Compound & Space group & Case & Functional & Remark & Result \\
\hline
α-cristobalite SiO2(101) with 4.9 single silanols per nm² & - & N atom (in a molecule with no bond to the surface; bonded to 2 C and Ta; one of 5 alike) of intact adsorbed Ta(NMe2)5, coverage 0.61 per nm² & r2SCAN ΔSCF on r2SCAN+rVV10 geometries & not checked against measurements; at best metastable, as a reacted form is lower & N 1s BE shift, ref. N bonded to 2 C and Ta in gaseous Ta(NMe2)5, averaged over 5 such atoms 0.00 eV; initial-state N 1s chemical shift relative to N bonded to 2 C and Ta in gaseous PDMAT, averaged over 5 such sites 0.53 eV; final-state (screening) part of the N 1s shift relative to N bonded to 2 C and Ta in gaseous Ta(NMe2)5, a mean over 5 such atoms -0.53 eV \\
H-terminated Ge(100)-(2×1) (one H per dimer atom) & - & N atom (in C6H14N; bonded to 2 C, and to Ge of the surface) of the adsorbed product of the step Ge-H* + SiH3(NiPr2) → Ge-NiPr2* + SiH4, adsorbate coverage of 0.78 per nm² & HSE06 ΔSCF on r2SCAN+rVV10 geometries & not checked against measurements; the product may have lower forms & N 1s core-electron binding energy shift (ΔCEBE) relative to N attached to 2 C and Si in an isolated SiH$_3$(NiPr$_2$) molecule -1.62 eV \\
bare (110)-oriented tungsten surface & - & N atom (in C8H24N4Ta; bonded to 2 C and Ta) of reacted Ta(NMe2)5 (split into C8H24N4Ta (on W) and C2H6N (on W)), adsorbate coverage of 0.88 per nm² & RPBE ΔSCF on r2SCAN+rVV10 geometries & not checked against measurements; other products may be lower; the hole is probably overscreened in this small cell; a charge-transfer final state, so the main line may lie higher & core-level N 1s binding-energy shift (relative to N bonded to 2 C and Ta in gaseous Ta(NMe2)5, a mean over 5 such atoms, after adding the adsorbate-free surface's work function) -0.07 eV \\
aminated monoclinic HfO2(001), with 3.8 bridging NH2 and 3.8 bridging OH per nm² & - & N atom (in F2N; bonded to 2 F, and to N of the surface) of reacted NF3 (split into F2N (on N) and F (on Hf)), coverage 0.95 per nm² & PBEsol ΔSCF on r2SCAN+rVV10 geometries & not checked against measurements; the surface is metastable, as it has a lower form; other products may be lower; less sure, as electrons probably drifted into a level that the hole pulls down & N 1s binding energy shift relative to N bonded to 3 F in gas-phase NF$_3$ -4.61 eV \\
hydroxylated wurtzite ZnO(0001), with 5.6 bridging OH per nm² & - & N atom (in C4H12InN2; bonded to 2 C and In) of the adsorbed product of the step O-H* + In(NMe2)3 → O-In(NMe2)2* + HNMe2, coverage 0.92 per nm² & PBEsol ΔSCF on r2SCAN+rVV10 geometries & not checked against measurements; the slab has an unscreened polarization field; the product may have lower forms & core-level N 1s binding-energy shift (relative to N bonded to 2 C and In in gaseous In(NMe2)3) -2.64 eV \\
Si$_3$N$_4$-on-silicon system with (001) substrate orientation & - & N atom (bonded to 1 H at 1.01 Å and 2 Si at 1.72 to 1.74 Å; bonded to the added H; 4.5 Å into the amorphous Si3N4 from the interface) at interstitial H (charge +1; 4.2 Å into the amorphous Si3N4 from the interface) in a stack & HSE06 ΔSCF & atoms' shifts narrowly missed their lab check; one small model of the interface & N 1s BE shift (reference: mean peak position inside the amorphous Si$_3$N$_4$, defect absent) 0.72 eV \\
Si3N4 on the polar faces of GaN & - & N atom (bonded to 3 Ga at 1.81 to 1.88 Å; 3.0 Å from the defect's centre; 1.0 Å into the GaN from the interface at the N face (000-1) of GaN) at an N vacancy (charge +1; 3.3 Å into the GaN from the interface at the N face (000-1) of GaN) in a stack & PBEsol ΔSCF on HSE06 geometries & atoms' shifts narrowly missed their lab check; one small model of the interface & E$_B$(N 1s) − ⟨E$_B$⟩(N 1s inside defect-free GaN) -0.15 eV; N 1s ΔBE (initial-state part, ref. mean BE inside GaN without the defect) -0.03 eV; N 1s core-level shift due to final-state screening, measured from the interior average of the GaN with the defect absent -0.12 eV \\
GaN(10-10), with one F on each top Ga and one H on each top N & - & N atom (in C8H25HfN4; bonded to H, 2 C and Hf; donating an H bond to N) of reacted Hf(NMe2)4 (turned into C8H25HfN4 (with H from the slab, on F)), adsorbate coverage of 1.01 per nm² & HSE06 ΔSCF on r2SCAN+rVV10 geometries & not checked against measurements; other products may be lower & shift of the nitrogen 1s binding energy from that of nitrogen bonded to 2 C and one Hf in tetrakis(dimethylamino)hafnium vapour 2.52 eV \\
β-Si$_3$N$_4$(0001) (6.0 NH$_2$/nm², 6.0 NH/nm²) & - & N atom (in Cl2H3N2Si; bonded to H, N and Si) of the adsorbed product of the step N-SiCl3* + N2H4 → N-SiCl2(NHNH2)* + HCl (earlier: SiCl4 binds at N-H and loses Cl as HCl), adsorbate coverage of 0.67 per nm² & r2SCAN ΔSCF on r2SCAN+rVV10 geometries & not checked against measurements; the product may have lower forms & N 1s BE shift (reference: N attached to N and 2 H in N$_2$H$_4$ vapor) -1.98 eV; initial-state N 1s binding energy shift with respect to N bound to 2 H and another N in gaseous N$_2$H$_4$ -0.02 eV; relaxation contribution to the N 1s chemical shift, referenced to nitrogen bonded to 2 H and one N in the free N$_2$H$_4$ molecule -1.96 eV \\
h-BN & P63/mmc & Mg on B's site next to a vacancy of B, at the measured lattice, charge -2, atom: N with 1 B at 1.46 Å, 1 N at 1.52 Å and 1 Mg at 1.95 Å, 1.0 Å from the defect & PBEsol ΔSCF on r2SCAN geometries & such values missed their lab check & ΔE$_B$(N 1s) relative to the perfect crystal -1.95 eV \\
Si(100)-(2×1) with one OH and one H coadsorbed on each dimer in a non-alternating arrangement along the row & - & N atom (in a molecule with no bond to the surface; bonded to H and 2 Si; accepting an H bond from O, donating an H bond to O) of intact adsorbed SiMe3(NHSiMe3), adsorbate coverage of 0.85 per nm² & PBEsol ΔSCF on r2SCAN+rVV10 geometries & not checked against measurements; the surface is metastable, as it has a lower form & shift in N 1s binding energy relative to N bonded to H and 2 Si in SiMe3(NHSiMe3) gas -0.76 eV \\
clean anatase TiO$_2$(101) surface & - & N atom (bonded to 3 H, and to Ti of the surface) of intact adsorbed NH3, adsorbate coverage of 0.86 per nm² & HSE06 ΔSCF on r2SCAN+rVV10 geometries & not checked against measurements & N 1s binding energy shift relative to N bonded to 3 H in gas-phase NH$_3$ 0.44 eV \\
SiO$_2$/Si$_3$N$_4$ interface & - & N atom (bonded to 3 Si at 1.68 to 1.75 Å; 2.7 Å from the defect's centre; 1.4 Å into the amorphous Si3N4 from the interface) at an N dangling bond (backed by two Si) with Se in place of the N (charge -2; 3.7 Å into the amorphous Si3N4 from the interface) in a stack & r2SCAN ΔSCF on HSE06 geometries & atoms' shifts narrowly missed their lab check; one small model of the interface; atoms move off their sites & N 1s core-level shift relative to the same atom in the defect-free structure -2.82 eV \\
bare Mo(110) & - & N atom (in C8H24N4Ta; bonded to 2 C and Ta, and to Mo of the surface; N-C 1.46 to 1.47 Å, N-Ta 2.15 Å, N-surface Mo 2.27 Å) of reacted Ta(NMe2)5 (split into C8H24N4Ta (on Mo) and C2H6N (on Mo)), coverage 0.89 per nm² & r2SCAN ΔSCF on r2SCAN+rVV10 geometries & not checked against measurements; other products may be lower & core-level N 1s binding-energy shift (relative to N bonded to 2 C and Ta in gaseous Ta(NMe2)5, a mean over 5 such atoms, after adding the adsorbate-free surface's work function) 0.71 eV; initial-state part of the N 1s shift (relative to N bonded to 2 C and Ta in gaseous Ta(NMe2)5, a mean over 5 such atoms, after adding the adsorbate-free surface's work function) 2.79 eV; final-state (screening) part of the N 1s shift (relative to N bonded to 2 C and Ta in gaseous Ta(NMe2)5, a mean over 5 such atoms, after adding the adsorbate-free surface's work function) -2.08 eV \\
bare (100) face of MgO & - & N atom (bonded to 2 C and Zr, and to Mg of the surface; N-C 1.46 Å, N-Zr 2.09 Å, N-surface Mg 2.45 Å) of intact adsorbed Zr(NMe2)4, adsorbate coverage of 0.71 per nm² & PBEsol ΔSCF on r2SCAN+rVV10 geometries & not checked against measurements & N 1s binding energy shift with respect to N bound to 2 C and one Zr in gas-phase TDMAZr -0.16 eV \\
amorphous InGaZnO$_4$ surface at a coverage of 6.9 OH per nm² & - & N atom (in C4H13HfN2O; bonded to 2 C and Hf, and to Ga of the surface) of the adsorbed product of the step O-Hf(NMe2)3* + H2O → O-Hf(NMe2)2(OH)* + HNMe2 (earlier: Hf(NMe2)4 binds at O-H and loses NMe2 as HNMe2), adsorbate coverage of 0.86 per nm² & HSE06 ΔSCF on r2SCAN+rVV10 geometries & not checked against measurements; one small patch, and a learned potential made the glass; the surface is metastable, as it has a lower form; the product may have lower forms & shift of the nitrogen 1s binding energy from that of nitrogen bonded to 2 C and one Hf in tetrakis(dimethylamino)hafnium vapour 0.76 eV \\